First-principles data

Crystal; Space group; Functional; Formation energy [eV/atom]
SrPb2Te3; P-3m1; HSE06; -0.9